{"formula": "Sr- and W-codoped o-Hf0.5Zr0.5O2 (Pca2₁), Sr at 3.12% and W at 3.12% of the cation sublattice", "case": "fully relaxed, one Hf15Zr15SrWO64 special quasirandom structure (SQS), single-domain, x_1 along the long axis and x_3 along P, with P referenced to fluorite", "xc": "GGA-PBEsol", "remark": "not checked against measurements", "elastic modulus C44 [GPa]": 82, "elastic modulus C55 [GPa]": 80, "elastic modulus C66 [GPa]": 119}
{"formula": "polar Pca2₁ phase of ZrO2 with 6.25 cat.% Sn", "case": "(001)-oriented film, ε = 0% (biaxial), one Zr30Sn2O64 special quasirandom structure, monodomain, x1 along the long cell axis, x3 along P referenced to fluorite", "xc": "LDA", "remark": "not checked against measurements", "elastic modulus C44 [GPa]": 87, "elastic modulus C55 [GPa]": 88, "elastic modulus C66 [GPa]": 128}
{"formula": "Ca- and Nb-codoped o-HfO2 (Pca2₁), Ca at 6.25% and Nb at 12.5% of the cation sublattice", "case": "fully relaxed, one Hf26Nb4Ca2O64 special quasirandom structure (SQS), single-domain, x_1 along the long axis and x_3 along P, with P referenced to fluorite", "xc": "GGA-PBEsol", "remark": "not checked against measurements; linear only in small strains", "elastic modulus C44 [GPa]": 80, "elastic modulus C55 [GPa]": 78, "elastic modulus C66 [GPa]": 118}
{"formula": "HfO2 in the polar orthorhombic Pca2_1 structure with Al replacing 3.12% and Sc replacing 3.12% of the cations, charge-balanced by vacancies on 1.56% of the O sites", "case": "fully relaxed, one Hf30AlScO63 special quasirandom structure (SQS), single-domain, x_1 along the long axis and x_3 along P, with P referenced to fluorite", "xc": "GGA-PBEsol", "remark": "not checked against measurements", "elastic modulus C44 [GPa]": 86, "elastic modulus C55 [GPa]": 79, "elastic modulus C66 [GPa]": 123}